According to HSE06, a film, in (110) orientation, of RhMnHf2 (thickness ~9 Å, Ir replacing the outermost Mn atoms) has an electron work function of 4.4 eV.
According to r2SCAN, a (101) slab of SnAlMg4 in P4/mmm, tetragonal (15.4 Å thick) has an electron work function of 3.7 eV.
According to PBEsol, a (010) slab of Ni3PdCo2 in C2/m, monoclinic (11.4 Å thick) has an electron work function of 4.5 eV.
According to HSEsol, a sheet of NbNiTe5 in Cmcm (2 layers) has an electron work function of 5.0 eV.